| crystal | system | method | remark | result |
|---|---|---|---|---|
| clean Ru(0001) | reaction Ru(tmm)(CO)3 → Ru(tmm)(CO)3* (between the inhibitors; Ru(tmm)(CO)3 = tricarbonyl(trimethylenemethane)ruthenium) at a full inhibitor layer of (tert-butyl)(dimethylamino)dimethylsilane (bound by SiMe2(tBu)(NMe2) → SiC8H20N* + ½ H2; 1.9 per nm²), cell footprint 1.57 nm², gas pressure set to 10 Pa | transition-state theory on optB88-vdW//r2SCAN+rVV10 | not checked against measurements; from a constrained structure, not a true saddle; the inhibitors move aside, over an unknown barrier; the top may be a constrained point on the way into the layer; with estimated vibrations | log10 of the net rate per site in s⁻¹, ignoring competing reactions (150 °C) -9.8; log10 of the net rate per site in s⁻¹, ignoring competing reactions (250 °C) -8.2; log10 of the net rate per site in s⁻¹, ignoring competing reactions (350 °C) -7.1 |
| Cl-terminated Si(100)-(2×1), one Cl per surface dimer atom | MoOCl4 adsorbed, A = 1.18 nm² per cell | transition-state theory on optB88-vdW//r2SCAN+rVV10 | not checked against measurements | log10 of the rate constant of molecular desorption in s⁻¹ (150 °C) 11.0; log10 of the rate constant of molecular desorption in s⁻¹ (250 °C) 12.1; log10 of the rate constant of molecular desorption in s⁻¹ (350 °C) 12.8 |
| clean W(110) | bis(acetylacetonato)dioxomolybdenum adsorbed on a full inhibitor layer of aniline (bound by aniline → C6H6N* + ½ H2; 2.7 per nm²), less one molecule per cell,, cell footprint 1.48 nm², gas pressure set to 10 Pa | transition-state theory on optB88-vdW//r2SCAN+rVV10 | not checked against measurements; with estimated vibrations | log10 of the equilibrium fractional coverage by the intact molecule, ignoring reactions (250 °C) 0.0 |
| bare (100) face of TiN | reaction RuCpEt(CO)2 → Ru(C5H5)(CO)2* + Et* (RuCpEt(CO)2 = dicarbonyl(cyclopentadienyl)(ethyl)ruthenium) at a full inhibitor layer of acetylacetone (enol) (bound by Hacac → C5H7O2* + ½ H2; 3.4 per nm²), less one molecule per cell,, cell footprint 1.78 nm², gas pressure set to 10 Pa | transition-state theory on rev-vdW-DF2//r2SCAN+rVV10 | not checked against measurements; its electronic state is in doubt; the product can fall back, so it assumes a further step that takes 1 s; with estimated vibrations | log10 of the net rate per site in s⁻¹, ignoring competing reactions (150 °C) -11.7; log10 of the net rate per site in s⁻¹, ignoring competing reactions (250 °C) -10.4; log10 of the net rate per site in s⁻¹, ignoring competing reactions (350 °C) -11.0 |
| clean Mo(110) | reaction Mo(CO)6 → Mo(CO)5* + CO* at a full inhibitor layer of butanethiol (bound by BuSH → C4H9S* + ½ H2; 5.9 per nm²), cell footprint 1.54 nm², gas pressure set to 10 Pa | transition-state theory on rev-vdW-DF2//r2SCAN+rVV10 | not checked against measurements; a higher saddle may lie on the way; from a constrained structure, not a true saddle; other bonds change too; the inhibitors move aside, over an unknown barrier; the top is only an upper limit; the top may be a constrained point on the way into the layer; with estimated vibrations | log10 of the net rate per site in s⁻¹, ignoring competing reactions (150 °C) -22.6; log10 of the net rate per site in s⁻¹, ignoring competing reactions (250 °C) -18.7; log10 of the net rate per site in s⁻¹, ignoring competing reactions (350 °C) -16.0 |
| a-Si3N4 surface bearing 4.3 NH2 groups and 4.3 NH groups per nm² | reaction NH2* + APTES → C9H22NO3Si* + NH3 (APTES = (3-aminopropyl)triethoxysilane), cell footprint 1.16 nm², gas pressure set to 10 Pa | transition-state theory on HSE06-D3(BJ)//r2SCAN+rVV10 | r2SCAN+rVV10 missed its lab check on sticking probabilities; a higher saddle may lie on the way; crowded by its periodic images; its edge-sharing tetrahedra may be unusually reactive; one patch of a glass that a learned potential made; the slab has a lower form | log10 of the net rate per site in s⁻¹, ignoring competing reactions (150 °C) -7.7; log10 of the net rate per site in s⁻¹, ignoring competing reactions (250 °C) -6.9; log10 of the net rate per site in s⁻¹, ignoring competing reactions (350 °C) -6.5; log10 of the net rate per site in s⁻¹, ignoring competing reactions (450 °C) -6.1 |
| non-crystalline HfO2 with 6.7 surface OH groups per square nanometer | trimethylindium adsorbed on a full inhibitor layer of aniline (bound by aniline + OH* → C6H6N* + H2O; 4.2 per nm²), less one molecule per cell,, A = 1.19 nm² per cell | r2SCAN+rVV10 | not checked against measurements; one patch of a glass that a learned potential made | molecular adsorption energy (negative if bound) -0.81 eV |
| clean Cu(110) | reaction Ru(EtCp)2 → C14H17Ru* + H* (by C-H scission; Ru(EtCp)2 = bis(ethylcyclopentadienyl)ruthenium), A = 1.08 nm² per cell | optB88-vdW//r2SCAN+rVV10 | r2SCAN+rVV10 missed its lab check on barriers | transition-state energy (relative to the separated reactants) -0.08 eV |
| native oxide of tungsten, modeled as amorphous WO3 with 4.1 OH per nm² | reaction O-[C6H11]* + MoCl5 → O-MoCl4* + [C6H11]Cl at a full inhibitor layer of 3-hexyne (bound by hexyne + H* → C6H11*; 2.7 per nm²), less one molecule per cell,, A = 1.46 nm² per cell | r2SCAN+rVV10 | not checked against measurements; may be too low, as electrons probably enter the slab's coarsely sampled conduction band; one patch of a glass that a learned potential made; other bonds change too | reaction energy (from the separated reactants to the adsorbed products) -0.31 eV; reaction energy (from the separated reactants to the separated products) -0.24 eV |
| wz-CoO(0001) with 5.7 bridging OH nm⁻², as a model of the native oxide on cobalt | reaction O-[C6H11]* + HfCl4 → O-HfCl3* + [C6H11]Cl at a full inhibitor layer of 3-hexyne (bound by hexyne + H* → C6H11*; 2.8 per nm²), cell footprint 1.40 nm², gas pressure set to 10 Pa | transition-state theory on r2SCAN+rVV10 | not checked against measurements; from a constrained structure, not a true saddle; the final products' energy is unknown; with estimated vibrations | log10 of the net rate per site in s⁻¹, ignoring competing reactions (150 °C) -30.5; log10 of the net rate per site in s⁻¹, ignoring competing reactions (250 °C) -24.8; log10 of the net rate per site in s⁻¹, ignoring competing reactions (350 °C) -21.0 |
| non-crystalline SiO2 with 4.1 surface OH groups per square nanometer | reaction O-[C5H10F3Si]* + MoO2Cl2 → O-MoOCl2(O[C5H10F3Si])* at a full inhibitor layer of (dimethylamino)dimethyl(3,3,3-trifluoropropyl)silane (bound by SiMe2(C2H4CF3)(NMe2) + H* → SiC5H10F3* + C2H7N; 2.1 per nm²), cell footprint 1.45 nm², gas pressure set to 10 Pa | transition-state theory on r2SCAN+rVV10 | not checked against measurements; an unconfirmed saddle; one patch of a glass that a learned potential made; the slab has a lower form; with estimated vibrations | log10 of the prefactor of the reaction from the adsorbed state in s⁻¹ (400 °C) 11.6; log10 of the rate constant of the reaction from the adsorbed state in s⁻¹ (400 °C) -1.9 |
| ZnO(0001) (wurtzite, hydroxylated, bridging OH 5.6/nm²) | (cyclopentadienyl)tris(dimethylamido)hafnium adsorbed, A = 1.08 nm² per cell | r2SCAN+rVV10 | not checked against measurements; a lower, reacted state exists; includes a rearrangement of the surface; the adsorbed molecule has a nearly broken bond; the polar slab has an unscreened field | molecular adsorption energy (negative if bound) -2.30 eV |
| rutile SnO2(110), hydroxylated (terminal OH: 4.7 nm⁻², bridging OH: 4.7 nm⁻²) | reaction O-H* + RuCp2 → O-Ru(C5H5)* + CpH (RuCp2 = bis(cyclopentadienyl)ruthenium), cell footprint 1.29 nm², gas pressure set to 10 Pa | transition-state theory on r2SCAN+rVV10 | this method missed its lab check on sticking probabilities; other bonds change too; sensitive to the slab's thickness | log10 of the reverse rate constant in s⁻¹ (250 °C) 8.8; log10 of the reaction probability per collision (250 °C) -16.9 |